{"compound": "RuCl2F", "space_group": "Immm, no. 71", "method": "HSE06 hybrid DFT", "theoretical energy gap [eV]": 1.30}
{"compound": "Fe2(C2O4)(HPO4)2·4H2O", "space_group": "P2_1/c, no. 14", "method": "r2SCAN+U+rVV10", "electron DOS effective mass [m₀]": 34, "effective conduction band density of states (300 K) [cm⁻³]": 4.9e+21, "E(next same-spin CB) − E(lowest CB) [eV]": 0.00, "effective hole mass [m₀]": 27, "hole density-of-states effective mass [m₀]": 13, "effective valence band density of states (300 K) [cm⁻³]": 1.2e+21}
{"compound": "Pd3Ag7", "space_group": "C2/m, no. 12", "method": "r2SCAN meta-GGA", "number of electrons in occupied 4d states per Pd atom": 9.6, "DOS-weighted average of E − E_F over occupied Pd 4d states [eV]": -2.03, "number of electrons in occupied 4d states per Ag atom": 9.9, "DOS-weighted average of E − E_F over occupied Ag 4d states [eV]": -4.49}
{"compound": "Ra3OsO6", "space_group": "I4/m, no. 87", "method": "r2SCAN meta-GGA", "g(E_F) [per eV per atom]": 0.24}
{"compound": "Li10B14O25Cl2", "space_group": "F23, no. 196", "method": "HSE06 hybrid DFT", "theoretical minimum direct energy gap [eV]": 8.30, "theoretical electronic band gap E_g with SOC included [eV]": 8.30}
{"compound": "Na2Cr3NbSe8", "space_group": "P2/m, no. 10", "method": "r2SCAN meta-GGA", "number of electrons in occupied 3d states per Cr atom": 4.7, "Cr 3d-band center vs. VBM (occupied states) [eV]": -2.27, "number of electrons in occupied 4d states per Nb atom": 3.8, "number of electrons in occupied 4p states per Se atom": 4.6, "Se 4p-band center vs. VBM (occupied states) [eV]": -2.88}
{"compound": "Rb(NH3)2Br", "space_group": "C2/c, no. 15", "method": "r2SCAN with spin–orbit coupling", "spin-orbit-induced spin splitting in the valence band [meV]": 0.00, "coefficient α of the SOC-induced valence-band spin splitting [eV Å]": 0.00, "CB spin splitting [meV]": 0.00, "spin-splitting parameter α of the conduction band [eV Å]": 0.00}
{"compound": "Hf2MoCu", "space_group": "Fm-3m, no. 225", "method": "r2SCAN meta-GGA", "shortest Hf–Cu distance [Å]": 2.83, "shortest Hf–Mo distance [Å]": 2.83}
{"compound": "SrAl2Po4", "space_group": "Cccm, no. 66", "method": "r2SCAN+rVV10", "heat of formation [eV atom⁻¹]": -0.72}
{"compound": "Mg2RhGa8", "space_group": "P4/mmm", "method": "r2SCAN meta-GGA", "worst-axis ρ_0λ [×10⁻¹⁶ Ω m²]": 13.0}
{"compound": "CuIn2Se3I", "space_group": "Cm, no. 8", "method": "HSE06 hybrid DFT", "theoretical energy gap [eV]": 1.28}
{"compound": "Li2SmSbSe4", "space_group": "P2/m, no. 10", "method": "HSE06 hybrid DFT", "remark": "4f levels left out", "theoretical energy gap [eV]": 1.52}
{"compound": "La2Ni4GeAs3", "space_group": "P-4m2", "method": "r2SCAN meta-GGA", "V/N [Å^3/atom]": 17.0}
{"compound": "KSnVSe4", "space_group": "Pm", "method": "r2SCAN+rVV10", "V/N [Å^3/atom]": 27.9}
{"compound": "Ca3Pd3Ge", "space_group": "Cmcm, no. 63", "method": "r2SCAN meta-GGA", "hyperbolic bandwidth [eV]": 0.00, "mean ε2 over 800–2500 nm (interband only, no Drude term)": 37}
{"compound": "Cu2MgO4", "space_group": "I4_1/a, no. 88", "method": "r2SCAN meta-GGA", "EFG tensor eigenvalue V_zz for Cu [×10²¹ V/m²]": -9.51, "(V_xx − V_yy)/V_zz at the Cu site": 0.32, "absolute value of the nuclear quadrupole coupling constant of copper [MHz]": 50.6, "highest Cu NQR frequency [MHz]": 25.7, "EFG tensor eigenvalue V_zz for Mg [×10²¹ V/m²]": 0.86, "(V_xx − V_yy)/V_zz at the Mg site": 0.00}
{"compound": "NH4N2SO2F5", "space_group": "P2_1/m, no. 11", "method": "r2SCAN+rVV10 shifted to the HSE06 gap", "refractive index n (λ → ∞)": 1.56, "optical dielectric constant": 2.44, "index of refraction at 589 nm": 1.58, "double refraction at long wavelengths": 0.207, "birefringence at 589 nm": 0.229, "V_d": 43}
{"compound": "BaAgIn2", "space_group": "R-3m", "method": "r2SCAN meta-GGA", "bare intraband plasma frequency ħω_p [eV]": 4.16, "smallest principal Drude plasma energy ħω_p [eV]": 2.23, "lowest-energy plasmon [eV]": 9.63, "negative of the ratio of the real to the imaginary part of the permittivity at 633 nm": 0.02, "solar absorptance at zero transmittance [%]": 47, "fraction of daylight transmitted by a 10-nm-thick film [%]": 45}
{"compound": "V2NiPt5", "space_group": "Pbam, no. 55", "method": "r2SCAN meta-GGA", "g(E_F) [per eV per atom]": 0.92}
{"compound": "LaTiTaO6", "space_group": "Pna21", "method": "r2SCAN meta-GGA", "absolute value of the nuclear quadrupole coupling constant of titanium [MHz]": 12.4, "highest Ti NQR frequency [MHz]": 2.48, "EFG tensor eigenvalue V_zz for Ta [×10²¹ V/m²]": -9.92, "(V_xx − V_yy)/V_zz at the Ta site": 0.62, "absolute value of the nuclear quadrupole coupling constant of tantalum [MHz]": 760, "highest Ta NQR frequency [MHz]": 156}
{"compound": "Ti2NiAl", "space_group": "I4/mmm, no. 139", "method": "r2SCAN meta-GGA", "remark": "With all its spins parallel, the crystal lies 22 meV per spin above this order in r2SCAN, which is far less than in the model. So its spins don't follow the model, and none of these values can be relied on", "Néel point [K]": 256, "mean-field critical temperature [K]": 337, "Curie–Weiss temperature [K]": -137, "total magnon bandwidth W_mag [meV]": 183, "maximum magnon velocity [km/s]": 52, "spin-wave velocity along the slowest direction [km/s]": 20}
{"compound": "MgGa2P2", "space_group": "P6_3/mmc, no. 194", "method": "r2SCAN meta-GGA", "Ga 4s PDOS at E_F (states/eV/Ga atom)": 0.027, "Ga 4p PDOS at E_F (states/eV/Ga atom)": 0.018, "P 3p PDOS at E_F (states/eV/P atom)": 0.052}
{"compound": "Am3SbTe2", "space_group": "Immm, no. 71", "method": "r2SCAN+rVV10", "magnetic moment per atom [μB per atom]": 3.33}
{"compound": "Sr2RhAu3Sn4", "space_group": "P-4m2, no. 115", "method": "r2SCAN meta-GGA", "hyperbolic bandwidth [eV]": 0.00, "mean ε2 over 800–2500 nm (interband only, no Drude term)": 31}